Simulation summary

Q: What does r2SCAN+D3(BJ) give for InAuTe2 (space group P1)?
A: The highest zone-centre vibration of the computed cell is 179.1 cm⁻¹.

Q: What does r2SCAN+SOC give for Al3Ni (space group Cmcm)?
A: The density of states within about 0.2 eV of the Fermi level is 0.274 states/eV per atom.

Task: estimate the SCAN+rVV10 result for Pb3Ca2O8 (space group C2/m) (at 15 GPa).
Answer: theoretical smallest direct gap 2.092 eV

Q: What does optB88-vdW give for GaH3 (space group Immm) (on the lattice of AlH3)?
A: The density of states within about 0.2 eV of the Fermi level is 0.168 states/eV per atom and the mean Fermi velocity is 4.083 10⁵ m/s.

Q: What does DFT-PBEsol give for AgPd3Hf2 (space group P4mm)?
A: The lowest optical phonon at the zone centre (negative if imaginary) is 79.27 cm⁻¹.

Task: estimate the DFT-r2SCAN result for Cd2YSbO6 (space group R3) (+1.5% shear strain between [0001] and [11-20]).
Answer: lowest optical phonon at the zone centre (negative if imaginary) 89.32 cm⁻¹

Q: What does OFR2 give for SrRuZnH6 (space group R3m)?
A: The hole mass (harmonic mean over directions) is 6.340 m_e.

Q: What does DFT-r2SCAN give for FeMnSi4 (space group P4/mmm)?
A: The net moment is 0.2 μB per atom.

Task: estimate the DFT-HSE06 result for CuRh2W (space group I4/mmm).
Answer: energy of formation -0.2 eV per atom

Q: What does r2SCAN+D3(BJ) give for GeInSbSe (space group P3m1) (on the lattice of GeGaSbSe)?
A: The mean distance to the nearest neighbour is 2.596 Å and the mean distance from the In site to its 4 nearest neighbours is 2.609 Å.

Task: estimate the HISS+SOC result for GaAl3AsBi3 (space group P3m1) (remark: doubtful).
Answer: theoretical smallest direct gap 0.388 eV

Q: What does DFT-PBEsol give for NbAlO4 (space group Pnc2) (+1.6% uniaxial strain along [100])?
A: The volume is 10 Å³ per atom.